ordered In0.5Ga0.5Se, neutral point defect V_Ga in a sheet, calculated in a cell of 48 atoms
functional: DFT-PBEsol
maximum site-projected spin moment: 0.091 Bohr magnetons

MnCdCl4 (space group C2/m), 2D slab, 1L
functional: DFT-HSE06
maximum site-projected spin moment: 4.579 Bohr magnetons

MnZnF2Cl2 (space group Cmmm), (100) surface, 6.8 Å film
functional: DFT-PBEsol
maximum site-projected spin moment: 3.850 Bohr magnetons

ZrSiC2 (space group P3m1), neutral point defect V_C (next to 4 Zr), calculated in a cell of 32 atoms
functional: SCAN
maximum site-projected spin moment: 0.227 Bohr magnetons

perovskite MnRbF3 (space group Pm-3m)
functional: DFT-PBEsol
maximum site-projected spin moment: 4.377 Bohr magnetons

Ba2H6CoO6 (space group P21/c)
functional: DFT-r2SCAN
maximum site-projected spin moment: 2.527 Bohr magnetons

Na2CuF4 (space group P21/c), (010) surface, 4.6 Å film
functional: PBE+D4
maximum site-projected spin moment: 0.763 Bohr magnetons

ordered Ga0.5Al0.5Te, neutral point defect Ga_Te (next to 3 Ga) in a sheet, in-plane strain εxx = εyy = -0.8%, 36 atoms per cell
functional: DFT-PBEsol
maximum site-projected spin moment: 0.105 Bohr magnetons